First-principles data

Crystal	Symmetry	System	Functional	Relative energy taking the Cm atomic ordering with 56% unlike-species pairs as zero [meV/atom]
trigonal MgO2Zn	P3m1, No. 156	-	MACE-MPA-0 (machine-learned potential)	1.306
monoclinic AlGaSb2	Cm, No. 8	-	DFT-PBE	-0.421
monoclinic AlGaN2	Cm, No. 8	Cm ordering, 50% unlike pairs	PET-OMAD-S+D3(BJ) (machine-learned potential)	1.004